DFT results

formula  symmetry  case  method  remark  result  observed
Al7BN8  Cm  P in an interstitial position, ordered alloy  HSE06  a lower state may be missing; a charge may not be stable; the host's gap may be too narrow; this method missed its lab check  (+/0) charge transition level above the VBM 3.03 eV; (+/0) charge transition level below the CBM 2.03 eV; (0/−) charge transition level above the VBM 3.13 eV; (0/−) charge transition level below the CBM 1.93 eV  -
antimonselite (Sb2Se3)  -  Na dopant on a Sb site, 4c Wyckoff site, 6 Se neighbors, mean distance 2.95 Å  DD-RSH-CAM  -  (0/2−) charge transition level above the VBM 0.41 eV; (0/2−) charge transition level below the CBM 0.99 eV  -
ordered Hf0.5Zr0.5O2  Pc  W dopant on a Hf site, spin magnetic moments of 2 and 1 μB in charge states -2 and -3, respectively  DD-r2SCAN  one charge is never the lowest (negative U)  (2−/3−) charge transition level above the VBM 5.50 eV; (2−/3−) charge transition level below the CBM 0.83 eV  -
MgO  Fm-3m  Na on Mg's site next to a vacancy of Mg, in its lowest form at each charge  HSE06  not checked against measurements  (0/−) charge transition level above the VBM 0.66 eV; pressure coefficient of ε(0/-1) − E_V 3 meV/GPa; ∂(E_CBM − ε(0/-1))/∂P 61 meV/GPa  -
diamond cubic Si  Fd-3m  interstitial C, in its lowest form at each charge  DD-r2SCAN  -  (+/0) charge transition level above the VBM 0.30 eV; pressure coefficient of ε(+1/0) − E_V -10 meV/GPa; ∂(E_CBM − ε(+1/0))/∂P -7 meV/GPa  Si (Fd-3m): defect level above the valence band = 0.27 eV (for C, interstitial, donor, (+/0))
N_W point defect in suspended monolayer WSi2N4  -  -  HSE06  such values missed their lab check  (+/0) charge transition level above the VBM 0.29 eV; (+/0) charge transition level below the CBM 2.35 eV; (+1/0) charge transition level relative to the vacuum level -5.19 eV; (0/−) charge transition level above the VBM 1.23 eV; (0/−) charge transition level below the CBM 1.41 eV; (0/-1) charge transition level relative to the vacuum level -4.25 eV  -
B4C  Cm  Mo in an interstitial position  r2SCAN with HSE06 band edges  a lower state may be missing; less sure for a partly filled d or f shell; the host's gap may be too narrow  (0/−) charge transition level above the VBM 2.74 eV; (0/−) charge transition level below the CBM 1.06 eV; (−/2−) charge transition level above the VBM 3.14 eV; (−/2−) charge transition level below the CBM 0.66 eV  -
indium gallium zinc oxide InGaZnO4  P2/m  Se dopant on an O site, cation-ordered structure, lowest-energy configuration for each charge state  r²SCAN  its two charges lie on unlike sites or axes; not checked against measurements  (2+/0) charge transition level above the VBM 0.30 eV; pressure coefficient of ε(+2/0) − E_V -11 meV/GPa; ∂(E_CBM − ε(+2/0))/∂P 31 meV/GPa  -
ZrSiO4  I4_1/amd  Si vacancy, lowest-energy structure taken separately for each charge  HSEsol  a doubtful state; not checked against measurements  (−/4−) charge transition level above the VBM 3.06 eV; pressure coefficient of ε(-1/-4) − E_V 21 meV/GPa; ∂(E_CBM − ε(-1/-4))/∂P 4 meV/GPa  -
Ag_In point defect in suspended monolayer InSe  -  -  r2SCAN+rVV10  such values missed their lab check  (2+/+) charge transition level above the VBM -0.69 eV; (2+/+) charge transition level below the CBM 2.76 eV; (+2/+1) charge transition level relative to the vacuum level -6.96 eV; (+/0) charge transition level above the VBM -0.17 eV; (+/0) charge transition level below the CBM 2.24 eV; (+1/0) charge transition level relative to the vacuum level -6.44 eV  -
rutile SnO2  P4_2/mnm  As dopant on a Sn site  DD-RSH-CAM + a hydrogenic model with r2SCAN's band mass  the host's gap may be too wide; this method missed its lab check  (+/0) charge transition level above the VBM 4.12 eV; (+/0) charge transition level below the CBM 0.03 eV  -
rhombohedral YOF  R-3m  interstitial Mo  DD-RSH-CAM  a lower state may be missing; less sure for a partly filled d or f shell; the host's gap may be too wide; this method missed its lab check  (+/0) charge transition level above the VBM 6.91 eV; (+/0) charge transition level below the CBM 1.61 eV  -
vanadium on W's site beside an adatom of H in free-standing monolayer 2H-WS2  -  -  dielectric-dependent range-separated hybrid r2SCAN  the same atoms are lower as another defect; a charge is only barely stable; such values missed their lab check  (+/0) charge transition level above the VBM 0.09 eV; (+/0) charge transition level below the CBM 2.84 eV; (+1/0) charge transition level relative to the vacuum level -6.34 eV  -
HfSiO4  I41/amd  vacancy of Hf next to a vacancy of O, in its lowest form at each charge  HSE06  not checked against measurements  (0/2−) charge transition level above the VBM 1.73 eV; pressure coefficient of ε(0/-2) − E_V 11 meV/GPa; ∂(E_CBM − ε(0/-2))/∂P 13 meV/GPa  -
interstitial O in amorphous Ga-Zn oxide (Ga:Zn = 1:2)  -  at a site where it rests at charge 0 as a peroxide ion, with O bonded to Ga at 1.89 Å, Zn at 1.98 Å, and O bonded to Zn at 1.96 Å, Zn at 1.98 Å  HSE06  a learned potential made the glass; not checked against measurements, and a related check on crystals missed; one site in one model  (0/2−) charge transition level above the VBM 1.58 eV  -
interstitial O in non-crystalline In-Ga oxide of metal ratio In:Ga = 1:5  -  peroxo species when q = 0, r(O–Ga) = 1.99, 2.07 Å and, for the partner atom, r(O′–Ga) = 1.88, 2.34 Å  r²SCAN  a learned potential made the glass; not checked against measurements, and a related check on crystals missed; one site in one model  (0/2−) charge transition level above the VBM 0.26 eV  -
alpha-SnO  -  P in an interstitial position  DD-RSH-CAM + a hydrogenic model with r2SCAN's band mass  an unsure finite-size correction; a lower state may be missing; the host's gap may be too wide; this method missed its lab check  (0/−) charge transition level above the VBM 0.11 eV; (0/−) charge transition level below the CBM 0.39 eV  -
4H-SiC  -  Mo in an interstitial position  HSE06  a lower state may be missing; less sure for a partly filled d or f shell; the host's gap may be too narrow; this method missed its lab check  (3+/2+) charge transition level above the VBM 0.32 eV; (3+/2+) charge transition level below the CBM 2.81 eV; (2+/+) charge transition level above the VBM 0.87 eV; (2+/+) charge transition level below the CBM 2.27 eV; (+/0) charge transition level above the VBM 1.88 eV; (+/0) charge transition level below the CBM 1.26 eV  -
zinc telluride ZnTe  F-43m  Mo in an interstitial position  DD-RSH-CAM  a lower state may be missing; spin-orbit coupling matters here, and is left out; less sure for a partly filled d or f shell; a charge may not be stable; this method missed its lab check  (3+/2+) charge transition level above the VBM 0.21 eV; (3+/2+) charge transition level below the CBM 2.59 eV  -
O at an interstitial site in amorphous In-Ga-Zn oxide (In:Ga:Zn = 10:1:1 at. ratio)  -  at a site where it rests at charge 0 as a peroxide ion, with O bonded to Ga at 1.86 Å, In at 2.40 Å, and O bonded to Zn at 2.19 Å, In at 2.20 Å, In at 2.22 Å  HSE06  a learned potential made the glass; not checked against measurements, and a related check on crystals missed; one site in one model  (0/2−) charge transition level above the VBM 1.31 eV  -
fluorite CeO2  -  Ti in an interstitial position  DD-RSH-CAM  a lower state may be missing; less sure for a partly filled d or f shell; r2SCAN misplaces the host's 4f levels; this method missed its lab check  (4+/2+) charge transition level above the VBM 3.02 eV; (4+/2+) charge transition level below the CBM 2.11 eV  -
an extra Ca atom in fluorosilicate glass (SiOF) with 7% F  -  mean over cells' lowest sites  HSE06 on r2SCAN geometries  not checked against measurements; the glass is a bond-switching model  (2+/0) charge transition level above the VBM 4.92 eV  -
α-Al2O3  R-3c  Bi dopant on an Al site, lowest-energy structure taken separately for each charge  r²SCAN  not checked against measurements  (+/0) charge transition level above the VBM 2.06 eV; pressure coefficient of ε(+1/0) − E_V 12 meV/GPa; ∂(E_CBM − ε(+1/0))/∂P 38 meV/GPa  -
Dy2O3  Ia-3  Si on O's site  r2SCAN with HSE06 band edges  the host's gap may be too narrow; 4f levels left out  (0/2−) charge transition level above the VBM 4.80 eV; (0/2−) charge transition level below the CBM 0.65 eV  -